First-principles data

According to r2SCAN + SOC, Y2H2IBr3 in P3m1 has a valence-band spin splitting of 0.00 meV and a SOC-induced conduction-band spin splitting of 8 meV.
According to r2SCAN + SOC, PdGeS$_{3}$ in Cmc2$_{1}$, orthorhombic has a valence-band spin splitting of 0.00 meV and a SOC-induced conduction-band spin splitting of 42 meV.